Crystal & Space group & System & Method & Remark & Result \\
\hline
Y3MgO & Pm-3m & Y 3d5/2 core level & DFT-HSE06 & - & binding energy with respect to E$_{F}$ 154.98 eV \\
Dy3WO6(BO3) & P63 & - & DFT-r2SCAN & signs depend on the cell's orientation & Pockels coefficient r$_{33}$ 1.69 pm/V; Pockels coefficient r$_{13}$ 0.21 pm/V; Pockels coefficient r$_{41}$ -0.13 pm/V; Pockels coefficient r$_{51}$ -0.09 pm/V \\